r²SCAN+rVV10 gives a tetragonal MgN2Ti(101) slab (I-42d, #122) a surface energy of 2.48 J/m2. DFT (r2SCAN) predicts that a hexagonal B6CrMo2P12(10-10) slab (P-62m, #189) (NM calculation) (remark: may be polar) has a surface energy of 1.93 J/m2. r²SCAN+D4 gives a triclinic BC2F13OS(101) slab (P1, #1) a surface energy of 0.05 J/m2. r²SCAN+rVV10 predicts that a triclinic B2ReS4(001) slab (P-1, #2) has a surface energy of 0.15 J/m2. r²SCAN+rVV10 gives a trigonal HfNb5(10-10) slab (P-3m1, #164) a surface energy of 2.64 J/m2. DFT (r2SCAN) gives a trigonal N24Ta16TiZr3(2-1-11) slab (P312, #149) a surface energy of 2.51 J/m2. DFT (r2SCAN) predicts that a tetragonal AlFeGa2(111) slab (P-42_1m, #113) (NM calculation) (remark: may be polar) has a surface energy of 1.55 J/m2. DFT (r2SCAN) gives a tetragonal Cr3F10HLi13Mn2Si10(111) slab (P4/mmm, #123) (NM calculation) (remark: may be polar) a surface energy of 1.02 J/m2. DFT (r2SCAN) predicts that the (130) surface of Mg7CrSn4N12 (Pmn21) (no spin) has a surface energy of 1.55 J/m2. r²SCAN+rVV10 gives an orthorhombic CS2(012) slab (Cmce, #64) a surface energy of 0.12 J/m2. DFT (r2SCAN) predicts that the (40-41) surface of Nb12SnGe3 (R-3c) has a surface energy of 2.08 J/m2. DFT (r2SCAN) gives a ullmannite-type BiIrSe(211) slab (remark: may be polar) a surface energy of 1.16 J/m2. r²SCAN+rVV10 gives a monoclinic O6TeTi2(001) slab (P2_1/c, #14) a surface energy of 0.38 J/m2. r²SCAN+U predicts that an orthorhombic CsF6Fe(111) slab (Cmmm, #65) (remark: perhaps lowered by a distortion) has a surface energy of 0.12 J/m2. r²SCAN+rVV10 predicts that a tetragonal BeS3Si(101) slab (P4_2/mnm, #136) has a surface energy of 0.42 J/m2. r²SCAN+rVV10 gives an orthorhombic AsCdSb(211) slab (I2_12_12_1, #24) a surface energy of 0.59 J/m2.